## RbTaOCl4 (Pmn21)
r2SCAN+rVV10 results
E$_{form}$: -2.19 eV atom⁻¹